| formula | symmetry | case | measured | method | remark | result |
|---|---|---|---|---|---|---|
| NaTaO3 | Cmcm | neutral O vacancy (site 3 of 3), 40-atom cell | - | SCAN+rVV10 | doubtful: the moment doesn't fit the electron count, so bands are partly filled on this k-mesh | net spin moment of the cell 1.339 μB; largest spin moment on one atom 0.126 μB |
| BaRuZnP | P4/nmm, tetragonal | (100)-oriented surface, d_slab = 4.0 Å | - | r2SCAN+SOC | - | density of states within about 0.2 eV of the Fermi level 0.941 states/eV per atom |
| CuAu-ordered CuInS2 | - | Au_In defect, 1 of 8 replaced | - | r2SCAN | - | substitution energy 2.35 eV |
| NaLiBe2P2 | P-3m1, trigonal | V_Li^{×} defect, 54-atom supercell | - | r2SCAN | - | mean outward shift of the defect site's first shell of neighbours -0.020 Å; largest shift of a host atom 0.071 Å |
| Ba3Hf2ZrO9 | P-3m1 | neutral Ba vacancy (site 2 of 2), 45-atom cell, from the pure elements | - | HSE06 | doubtful: it includes the strain energy of another functional's geometry | formation energy 10.41 eV |
| Cd3ZnSTe3 | R3m, rhombohedral | (11-20)-oriented surface, d_slab = 8.8 Å | - | LDA | - | ionization potential 5.62 eV |
| Nb4ZnSi | P4/mcc, tetragonal | V_Nb^{×} defect, 24-atom supercell | - | optB88-vdW | - | density of states within about 0.4 eV of the Fermi level 0.781 states/eV per atom |
| Nb6Mo5Al | Immm, orthorhombic | (001)-oriented surface, d_slab = 13.6 Å | - | HSE06 | doubtful: it includes the strain energy of another functional's geometry | surface energy 2.99 J/m2 |
| Hf3Ge2 | P4/mbm, tetragonal | Ta_Hf defect (6-fold site), 1 of 18 replaced | - | r2SCAN | - | lattice constant a 7.104 Å; lattice constant c 3.684 Å; mean distance from the doped site to its 6 nearest neighbours 2.768 Å; change in volume per atom -0.859 % |
| Li8O2BrCl3 | Amm2, orthorhombic | - | - | vdW-DF3-opt2 | - | energy of mixing from Li4OBr2 and Li4OCl2 in the I4/mmm structure 4.109 meV/atom |
| open-framework Si (Si24) | Cmcm | Be substituting for Si (site 2 of 3), 1.67% Be | - | TPSSh | - | net spin moment of the cell 0.000 μB; largest spin moment on one atom 0.077 μB |
| RuRh3 | P63/mmc, hexagonal | (0001)-oriented surface, d_slab = 6.5 Å | - | r2SCAN | - | surface energy 2.41 J/m2 |
| Pd4Cu3Al2 | P-3m1 | (10-11) surface, 9.9 Å film | - | PBEsol | - | work function 4.60 eV |
| TiTa2W2Mo4 | C2/m, monoclinic | (100)-oriented surface, d_slab = 12.8 Å | - | vdW-DF3-opt2 | - | work function 4.52 eV |
| TiSi2 | P3212, trigonal | Pb_Si defect, 1 of 18 replaced | - | SOGGA | - | density of states within about 0.4 eV of the Fermi level 0.432 states/eV per atom |
| W | Pm-3n, cubic | (110)-oriented surface, d_slab = 15.1 Å | W (Im-3m): work function 5.3 eV (single crystal, (110) face, Richardson work function, from slope of Richardson plot, thermionic emission) | PBEsol | - | work function 4.74 eV |
| CuSn4 | P4/nbm, tetragonal | (101)-oriented surface, d_slab = 6.4 Å | - | HSE06 | - | density of states within about 0.2 eV of the Fermi level 0.383 states/eV per atom |
| NbMo15 | Pm-3m, cubic | V_Mo^{×} defect (site 3 of 4), molybdenum-rich, 32 atoms/cell | - | r2SCAN | - | formation energy 3.51 eV |
| Hf2V3Fe | P63/mmc, hexagonal | (10-10)-oriented surface, d_slab = 4.4 Å | - | HSEsol | - | density of states within about 0.2 eV of the Fermi level 0.684 states/eV per atom |
| C15 TaV2 | Fd-3m, cubic | Sb_V defect, 1 of 16 replaced | - | r2SCAN+rVV10+SOC | - | substitution energy -0.71 eV |
| Sn2O3 | R-3, rhombohedral | isolated sheet, 1-layer | - | HSE06 | - | calculated smallest direct gap 4.211 eV; hole mass (harmonic mean over directions) 1.169 m_e |
| Ca5Pd4Au | P4/mmm, tetragonal | Ca_Pd^{×} defect (next to 8 Ca and 6 Pd), 40-atom simulation cell, with respect to the elemental phases | - | r2SCAN | - | formation energy 2.24 eV |
| FeAlO4 | I41md | (110) surface, 8.7 Å film | - | HSEsol | not the ground state | ionization potential 8.70 eV |
| TiNbMoAl2 | P-1, triclinic | - | - | MS-B86bl | doubtful: it includes the strain energy of another functional's geometry | energy of mixing from Ti2MoAl2 and Nb2MoAl2 in the C2/m structure 1.846 meV/atom |
| NbSeBr3 | P2/c, monoclinic | V_Nb^{×} defect, 40-atom simulation cell, with respect to the elemental phases | - | PET-OMat-S+D3(BJ) (machine-learned potential) | - | formation energy 3.78 eV |
| Ir2Rh | I41/amd, tetragonal | (001)-oriented surface, d_slab = 5.7 Å | - | optB88-vdW | doubtful: it includes the strain energy of another functional's geometry | surface energy 2.93 J/m2 |
| In5As2Sb3 | Imm2, orthorhombic | (100)-oriented surface, d_slab = 9.0 Å | - | PBEsol+D3 | - | ionization potential 4.66 eV |
| CdInAsS | R3m, rhombohedral | (11-20)-oriented surface, d_slab = 6.3 Å | - | EV93 | - | ionization potential 5.05 eV |
| TaTiFe | Imma | - | - | PBEsol | - | density of states within about 0.4 eV of the Fermi level 0.967 states/eV per atom; spin polarisation near the Fermi level 1.12 %; shear modulus (Hill average) 80.88 GPa; Young's modulus (Hill average) 213.9 GPa; largest spin moment on one atom 0.605 μB; Poisson's ratio (Hill average) 0.322 |
| Ag4TeSe2S3 | C2/m, monoclinic | - | - | r2SCAN | - | mean distance from Se to its 6 nearest neighbours 2.768 Å; mean distance from S to its 6 nearest neighbours 2.709 Å |
| K2Mo3As3 | P-6m2, hexagonal | Ge_As defect (site 1 of 2), 1 of 12 replaced | - | r2SCAN | - | density of states within about 0.4 eV of the Fermi level 0.492 states/eV per atom |
| zinc-blende AlAs | - | (110)-oriented surface, d_slab = 12.1 Å | AlAs (F-43m): electron affinity 3.5 eV (approximate value) | PBEsol+SOC | - | electron affinity 4.37 eV |